DFT results

a (001)-oriented AuCuSn<sub>2</sub> surface in Pnnm (4.4 Å thick film) was studied in DFT (PBE), where its surface energy σ equals 0.6 J/m². The point defect Cl<sub>Se</sub> in selenium in P3<sub>1</sub>21 (-0.8% (0001) epitaxial strain, dopant fraction 1/27) was studied in DFT (PBE) (remark: doubtful), where its total spin magnetic moment of the cell equals 0.228 Bohr magnetons and its maximum local spin moment equals 0.038 Bohr magnetons. Within DFT (PBE), GeSiN<sub>2</sub>O in P2<sub>1</sub> is found to have a static ε<sub>r</sub> of 7. The point defect S<sub>Bi</sub>[0] in sodium bismuth sulfide in R-3m (28-atom supercell, elemental reference states) was studied in SevenNet-0+D3(BJ) (machine-learned potential), where its formation energy E<sub>f</sub> equals 2.3 eV. Within DFT (PBEsol), the point defect Sr<sub>Cs</sub> (10-fold site) in Cs<sub>2</sub>P<sub>3</sub> in Fmmm (12.5% Sr substitution) is found to have an a of 9.036 Å, a lattice parameter b of 9.664 Å, a lattice parameter c of 15.27 Å, an average distance from the dopant site to its 10 nearest neighbors of 3.291 Å and a per-atom volume change ΔV/V<sub>0</sub> of -3.740 %. a (010)-oriented SnSiO<sub>4</sub> surface in Cmmm (9.8 Å thick film) was studied in rigid-ion Morse (force field), where its surface energy σ equals 2.0 J/m². Within SevenNet-l3i5 (machine-learned potential), the (101) facet of rutile (titanium dioxide) (7.4 Å thick film) is found to have a surface energy σ of 1.0 J/m². Experiment gives TiO2 (rutile, P42/mnm) a mean surface energy of 2.2 J/m² (surface enthalpy). HfZrCO in R3m was studied in DFT (PBEsol), where its a equals 3.241 Å and its lattice parameter c equals 16.03 Å. Within DFT (PBEsol), a (11-20)-oriented Co<sub>2</sub>NiSi<sub>6</sub> surface in P-3m1 (5.7 Å thick film) is found to have an average nearest-neighbor distance of 2.280 Å, a separation of the film's two opposite outermost atomic planes of 3.834 Å and a smallest interatomic separation of 2.265 Å. Within r2SCAN meta-GGA, the point defect V<sub>Ge</sub>[0] (next to 1 Ge and 3 Si) in SiGe in R3m (32-atom host supercell, Ge-rich regime) (remark: doubtful: it includes the strain energy of another functional's geometry) is found to have a formation energy E<sub>f</sub> of 3.7 eV. The (001) surface of Ni3Sn4 in C2/m (5.1 Å film) was studied in PW91 (remark: doubtful: it includes the strain energy of another functional's geometry), where its surface energy σ equals 0.8 J/m². Ti<sub>8</sub>Mn<sub>4</sub>BeOs<sub>3</sub> in Pm-3m was studied in DFT (PBE) (remark: doubtful), where its DOS near E<sub>F</sub> (about ±0.4 eV) equals 0.831 states/eV per atom, its near-E<sub>F</sub> spin polarization equals -17.64 % and its maximum local spin moment equals 0.536 Bohr magnetons. The (001) surface of MnGe in P213 (7.0 Å film) was studied in DFT-LDA, where its DOS near E<sub>F</sub> (about ±0.2 eV) equals 0.805 states/eV per atom, its near-E<sub>F</sub> spin polarization equals -11.89 % and its maximum local spin moment equals 2.745 Bohr magnetons. Within DFT (PBE), ferroelectric lithium niobate is found to have a compression modulus of 105 GPa. When it is measured, the bulk modulus is 112 GPa. Within DFT (PBEsol), Pd<sub>2</sub>PtCo<sub>3</sub>O<sub>6</sub> in C2/m is found to have an a of 11.88 Å, a lattice parameter b of 2.808 Å, a lattice parameter c of 8.777 Å, a crystal density of 9.341 g/cm3, an average nearest-neighbor distance of 1.909 Å and an interaxial angle β in the conventional cell of 124.3 degrees. Within DFT (PBEsol), a (100)-oriented Bi<sub>2</sub>NbVO<sub>8</sub> surface in I-4m2 (3.7 Å thick film) is found to have an electron affinity χ of 4.0 eV. Rh2CoNiTi3Al in Amm2 was studied in PET-OMat-S (machine-learned potential), where its compression modulus equals 163 GPa. Within optB88-vdW, a neutral Li interstitial in TiSn2Se6 in R-3 (36-atom cell) is found to have a DOS near E<sub>F</sub> (about ±0.4 eV) of 0.411 states/eV per atom. a (0001)-oriented phenacite-type germanium nitride surface (7.7 Å thick film) was studied in DFT (PBE), where its theoretical min. direct gap equals 0.836 eV. Within DFT (PBEsol), the point defect V<sub>C</sub>[0] (next to 4 C) in Si<sub>3</sub>C<sub>5</sub> in P-43m (supercell of 32 atoms) is found to have an avg. 1NN radial relaxation around the defect (+ outward, − inward) of 0.444 Å and a largest displacement of a host atom of 0.444 Å. La<sub>2</sub>YAl<sub>3</sub>O<sub>9</sub> in P-3m1 was studied in AM05 (remark: doubtful: it includes the strain energy of another functional's geometry), where its mixing energy relative to LaAlO<sub>3</sub> and YAlO<sub>3</sub> in the Pm-3m structure equals 4.083 meV/atom. The point defect Zn<sub>In</sub> in Hf<sub>4</sub>InAlC<sub>2</sub> in P-6m2 (on 1 of 4 sublattice sites) was studied in DFT (PBE), where its ΔE<sub>sub</sub> equals 0.7 eV. Within r2SCAN meta-GGA, iron diantimonide in Pnnm (remark: doubtful: it includes the strain energy of another functional's geometry) is found to have an enthalpy of formation of 0.1 eV per atom. In the lab, FeSb2 (Pnnm) shows a formation enthalpy of -15.1 kJ/mol (298 K). a (100)-oriented Hf<sub>4</sub>CN surface in Cmmm (7.5 Å thick film) was studied in DFT (PBEsol), where its average nearest-neighbor distance equals 2.213 Å, its separation of the film's two opposite outermost atomic planes equals 6.449 Å and its smallest interatomic separation equals 2.171 Å.